Calculated properties

With RPBE, we obtain for interstitial O at the asymmetric 35.4° grain boundary (1 -4 1)/(-11 -4 5) (Σ27) in fcc Rh (site ranked 75 of 146 from the most stable by a learned potential, 1.09 solute atoms per nm²) (remark: not checked against measurements) a segregation energy from its most stable site in bulk Rh (negative if bound) of -0.75 eV.